Computed values

- reaction CHC* → CH* + C* on Sc/Si-terminated ScSi(010) (axes c < a < b): rev-vdW-DF2 (remark: this method missed its lab check) transition-state energy relative to the adsorbed reactant 1.71 eV